Computed values

CeGe2Rh2 (1 0 0) surface (I4/mmm, tetragonal), 4.1 Å thick film by HISS (remark: doubtful) => net magnetic moment 0.24 μB/atom
Co2Ir3 (10-11) surface (R-3m, rhombohedral), 4.6 Å thick film by DFT-PBEsol => net magnetic moment 0.77 μB/atom
CoMnSn4 (1 0 0) surface (I422, tetragonal), 9.6 Å thick film by DFT-HSE06 => net magnetic moment 0.91 μB/atom
Co5W (10-10) surface (P-62m, hexagonal), 11.3 Å thick film by DFT-r2SCAN => net magnetic moment 1.16 μB/atom
B2Fe5Ga (I4/mcm, tetragonal) by DFT-r2SCAN => net magnetic moment 1.47 μB/atom
KH2MnPO5 (Pmn21), (100) surface, 8.5 Å film by LDA+U (remark: not the ground state) => net magnetic moment 0.50 μB/atom
TiVO4 (I41md), (100) surface, 9.7 Å film by DFT-HSE06 => net magnetic moment 0.17 μB/atom
IrSi2TiY2 (P-4m2, tetragonal) by SOGGA => net magnetic moment 0.14 μB/atom
Mn3Pd7 (1 0 0) surface (C2/m, monoclinic), 20.3 Å thick film by DFT (LDA) (remark: not the ground state) => net magnetic moment 1.35 μB/atom
Sc3CoZn2 (P4/mmm), (110) surface, 4.5 Å film by DFT-PBEsol => net magnetic moment 0.00 μB/atom
MnNi2 (0 0 1) surface (I41/amd, tetragonal), 5.4 Å thick film by PBEsol+SOC => net magnetic moment 1.50 μB/atom
Co2NiRb2S4 (1 1 0) surface (Fmmm, orthorhombic), 7.3 Å thick film by vdW-DF2 => net magnetic moment 0.37 μB/atom
Fe4MoV5 (1 1 0) surface (P4/mmm, tetragonal), 6.2 Å thick film by DFT-PBEsol => net magnetic moment 0.00 μB/atom
Cl6Cs2NaTi, (110) slab, thickness ≈ 11 Å, Br substituted for the outermost Cl by DFT-PBEsol => net magnetic moment 0.10 μB/atom
Al6FeGa2, (10-10) slab, film thickness ~12 Å, plane indexed on the ordered lattice, Zr replacing the outermost Al atoms by DFT-PBEsol => net magnetic moment 0.10 μB/atom
MnNbRuTi (1 1 0) surface (P4mm, tetragonal), 6.4 Å thick film by DFT-PBEsol => net magnetic moment 0.23 μB/atom